[r2SCAN] amorphous InGaZnO4 with a low mass density of 5.24 g cm⁻³, O atom (bonded to 1 In and 2 Ga; 2.59 Å from the defect) at interstitial H (charge -1; as H on metal; nearest metals In at 1.7 Å, Ga at 2.7 Å, Zn at 3.0 Å, Zn at 3.3 Å and Ga at 3.5 Å) (remark: such values missed their lab check; a learned potential made the glass; usually not the lowest form at this charge): quadrupole coupling C_Q of ¹⁷O = 6.13 MHz, field-gradient asymmetry η = 0.34